DFT results

## Si52N56H16 supercell representing Si-rich amorphous SiN:H with 13 at% H, reaction Si-N + HCl → Si-Cl + H-N of one molecule with one Si-N bond, at one 1.78 Å bond picked for a low transition state, with the attacked Si bonded to 3 N and 1 Si, and the leaving N to 3 Si at angles of 103° and 113° to the bond, with the molecule beside it, before it reacts
r2SCAN+rVV10 results
remark: the glass is a bond-switching model
Bader charge on the attacked Si atom: 2.71 e
Bader charge q(N) of the leaving atom: -2.28 e
Bader effective charge of the Cl atom originating from the molecule: -0.38 e
QTAIM charge of the transferred H atom: 0.34 e

## H-free a-SiO_xC_y with 9 at.% C (cell composition Si42C10O64), reaction Si-C + HBr → Si-Br + H-C of one molecule with one Si-C bond, at one 1.89 Å bond picked as typical, with the attacked Si bonded to 2 O and 2 C, and the leaving C to 4 Si at angles of 82°, 112° and 120° to the bond, before the molecule comes
r2SCAN+rVV10 results
remark: the glass is a bond-switching model
Bader charge on the attacked Si atom: 3.03 e
Bader charge q(C) of the leaving atom: -2.74 e

## glassy Si2N2O, reaction Si-O + CH3OH → Si-OCH3 + H-O of one molecule with one Si-O bond, at one 1.63 Å bond picked for a low transition state and for a low product, with the attacked Si bonded to 3 O and 1 N, and the leaving O to 2 Si at an angle of 120° to the bond, in the product
r2SCAN+rVV10 results
remark: a learned potential made the glass; the attacked bond doesn't fully break
Bader charge on the attacked Si atom: 3.22 e
Bader charge q(O) of the leaving atom: -1.56 e
Bader effective charge of the O atom originating from the molecule: -1.40 e
QTAIM charge of the transferred H atom: 0.67 e

## amorphous ZrSiO4, reaction Si-O + H2 → Si-H + H-O of one molecule with one Si-O bond, at one 1.65 Å bond picked as typical, with the attacked Si bonded to 4 O, and the leaving O to 1 Si and 2 Zr at angles of 98° and 139° to the bond, in the product
r2SCAN+rVV10 results
remark: a learned potential made the glass; the attacked bond doesn't fully break
Bader charge on the attacked Si atom: 3.12 e
Bader charge q(O) of the leaving atom: -1.42 e
partial charge (Bader) on the attacking H of the molecule: -0.68 e
QTAIM charge of the transferred H atom: 0.65 e

## glassy Hf2Si2O5N2, reaction Si-O + NH3 → Si-NH2 + H-O of one molecule with one Si-O bond, at one 1.61 Å bond picked for a low product, with the attacked Si bonded to 3 O and 1 N, and the leaving O to 1 Si and 1 Hf at an angle of 97° to the bond, at the transition state
r2SCAN+rVV10 results
remark: a learned potential made the glass; the highest of 2 saddles
Bader charge on the attacked Si atom: 3.17 e
Bader charge q(O) of the leaving atom: -1.42 e
Bader effective charge of the N atom originating from the molecule: -1.54 e
QTAIM charge of the transferred H atom: 0.57 e

## methylated silica glass (SiCOH) with equal numbers of methyl groups and Si atoms (simulation cell Si22C22O33H66), reaction Si-CH3 + H2S → Si-SH + CH4 of one molecule with one Si-CH3 bond, reaction product from one 1.84 Å bond picked for low TS energy, with 3 O and 1 C on the attacked Si and 3 H and 1 Si on the leaving C, whose other bonds made 111°, 111° and 112° with the reacting bond
r2SCAN+rVV10 results
remark: the glass is a bond-switching model
Bader charge on the attacked Si atom: 3.12 e
Bader effective charge of the S atom originating from the molecule: -0.69 e

## amorphous SiOCN with 11 at.% H (Si40O40N18C10H14 model), reaction Si-N + CH3OH → Si-OCH3 + H-N of one molecule with one Si-N bond, at one 1.74 Å bond picked for a low transition state, with the attacked Si bonded to 1 O and 3 N, and the leaving N to 3 Si at angles of 110° and 115° to the bond, with the molecule beside it, before it reacts
r2SCAN+rVV10 results
remark: the glass is a bond-switching model
Bader charge on the attacked Si atom: 3.14 e
Bader charge q(N) of the leaving atom: -2.31 e
Bader effective charge of the O atom originating from the molecule: -1.17 e
QTAIM charge of the transferred H atom: 0.61 e

## non-crystalline SiOₓ of composition x = 1.5 (Si44O66 cell), reaction Si-O + H2 → Si-H + H-O of one molecule with one Si-O bond, at one 1.63 Å bond picked as typical, with the attacked Si bonded to 3 O and 1 Si, and the leaving O to 2 Si at an angle of 146° to the bond, in the product
r2SCAN+rVV10 results
remark: the glass is a bond-switching model
Bader charge on the attacked Si atom: 2.43 e
Bader charge q(O) of the leaving atom: -1.48 e
partial charge (Bader) on the attacking H of the molecule: -0.66 e
QTAIM charge of the transferred H atom: 0.67 e